First-principles data

| compound | case | theory | remark | isotropic part of the ¹H hyperfine tensor [MHz] | smallest-magnitude principal value of the ¹H hyperfine tensor [MHz] | middle eigenvalue of the ¹H hyperfine matrix (ordered by magnitude) [MHz] | largest-magnitude principal value of the ¹H hyperfine tensor [MHz] |
|---|---|---|---|---|---|---|---|
| amorphous InGaZnO4 of low density (5.53 g/cm³) | H atom (neighbours Ga at 1.68 Å (which has 3 O), In at 1.92 Å (4 O); nearest O at 2.67 and 2.71 Å) at an O vacancy with one H 3.2 Å away (charge 0; as H on metal; the missing O was bonded to 3 In and 1 Ga; the metals nearest to the vacant site are In at 1.9 Å, Zn at 2.1 Å, In at 2.3 Å, Ga at 3.0 Å and Ga at 3.5 Å) | HSE06 on r2SCAN geometries | not checked against measurements; a learned potential made the glass; this form is never the stable one in HSE06 | 6.5 | 5.2 | 5.5 | 8.7 |